{"formula": "reaction cyclo[C(CH₂CH₃)(SiI₃)CHCHCHCH]* → cyclo[C(CH₂CH₃)(SiI₂)CHCHCHCH]* + I* on Si-terminated CoSi₂(111)", "xc": "harmonic transition-state theory on r2SCAN+rVV10//rev-vdW-DF2", "remark": "the same calculation in rev-vdW-DF2 missed its lab check on barriers", "log10 of the forward rate constant in s⁻¹ at 200 °C": 9.0, "log10 of the forward rate constant in s⁻¹ at 300 °C": 9.7, "log10 of the forward rate constant in s⁻¹ at 400 °C": 10.2, "base-10 logarithm of the per-site reverse rate constant in s⁻¹ at 300 °C and unit coverages": -6.3, "log₁₀ of the surface reaction probability per collision from the gas phase at 300 °C": -2.0}
{"formula": "hydroxylated alpha-Al₂O₃ (0001) carrying 15.3 × 10¹⁴ bridging OH/cm²", "case": "band of the O-H stretch of OH bonded to two Al (the higher in wavenumber of 2 such; 3 modes per cell) at the reacting site before the step O-H* + SiCl4 → O-SiCl3* + HCl, supercell cross-section 1.4 nm²", "xc": "rev-vdW-DF2", "avg. bond length (stretching bonds) [Å]": 0.968}
{"formula": "Ir on free-standing pristine 1L h-BN under +2% biaxial strain (tensile)", "case": "relaxed adsorption geometry", "xc": "r2SCAN+rVV10", "remark": "this method missed its lab check", "distance from the sheet's mid-plane [Å]": 1.90}
{"formula": "dissociation step CCCCC(ad) → CCCC(ad) + C(ad) on δ-Ni₂Si(100) with nickel termination (unit cell with b < a < c)", "xc": "RPBE//rev-vdW-DF2", "intrinsic activation energy of the surface step, from the adsorbed reactant [eV]": 1.48}
{"formula": "SiO₂(101) (α-cristobalite, single SiOH: 4.9 nm⁻²)", "case": "Al atom (bonded to 3 O, and to O of the surface) of intact adsorbed Al(OiPr)3, adsorbed at an areal density of 0.61/nm²", "xc": "HSE06 ΔSCF on r2SCAN+rVV10 geometries", "remark": "not checked against measurements", "core-level Al 2p3/2 binding-energy shift (relative to Al bonded to 3 O in gaseous Al(OiPr)3) [eV]": -0.43}
{"formula": "gas-phase ion-pair formation e⁻ + ReO3(OMe) → ReO2(OMe)⁺ + O⁻ + e⁻", "xc": "r2SCAN-D4//ωB97X-D3(BJ)", "remark": "not checked against measurements", "thermochemical threshold Eth(0 K) [eV]": 13.62}
{"formula": "Si(100)-(2×1), with one OH and one H on each dimer, and every OH on the same side of the row", "case": "reaction BuSH → SBu* + H* (by S-H scission, opening one of the surface's Si-Si bonds; BuSH = butanethiol), 1.18 nm² cell, gas at 10 Pa", "xc": "transition-state theory on HSE06-D3(BJ)//r2SCAN+rVV10", "remark": "r2SCAN+rVV10 missed its lab check on sticking probabilities; with estimated vibrations", "log10 of the surface reaction rate constant relative to the adsorbed state, k in s⁻¹, T = 250 °C": -3.3}
{"formula": "an O vacancy near the interface of amorphous SiO2 on amorphous InGaZnO4 (model 2)", "case": "1.8 Å into the amorphous SiO2 from interface 1, total charge 0, reaction: Si-Si + HF → Si-F + H-Si", "xc": "r2SCAN + transition-state theory with a kT/h prefactor", "remark": "one path at one site in one model; may include a change elsewhere in the stack; the reactants have a lower arrangement; not checked against measurements", "base-10 logarithm of the zero-point-corrected forward rate in s⁻¹ at 125 °C": 1.5, "base-10 logarithm of the zero-point-corrected forward rate in s⁻¹ at 400 °C": 6.4}
{"formula": "W(110)/a-HfO₂/W(110) stack with 6.2 × 10¹⁴ cm⁻² of additional O", "xc": "LAK", "remark": "one small model of the interface", "Bader charge transfer to the electrode per interface area, in electrons gained [per nm²]": -8.21}
{"formula": "Pca2_1 ZrO₂ (001) slab in vacuum (6 cation layers)", "case": "bulk P ∥ c, 1 HF/face taken up in a 27 Å² cell, P+ and P− faces as cut", "xc": "r2SCAN+rVV10", "remark": "not checked against measurements; the film left that phase as it relaxed, and what it became depends on the search", "excess stress per surface in the direction of the 5.06 Å cell edge (positive values tensile) [N/m]": -2.87, "surface excess stress per side of the slab, at right angles to the 5.06 Å cell axis (negative if compressive) [N/m]": 4.28, "absolute excess shear stress per surface along the 5.06 Å lattice vector [N/m]": 1.43}
{"formula": "gaseous RuO3F⁺", "case": "cation of: fluorotrioxoruthenium", "xc": "ωB97M-V//ωB97X-D3(BJ)", "multiplicity of the most stable spin state": 1}
{"formula": "an O vacancy with added 2 F near the interface of amorphous Al2O3 on amorphous InGaZnO4", "case": "0.2 Å into the amorphous InGaZnO4 from interface 1", "xc": "HSE06", "remark": "one site in one model; this method missed its lab check", "E(+2/0) − EV, with EV of amorphous InGaZnO₄ [eV]": 1.34}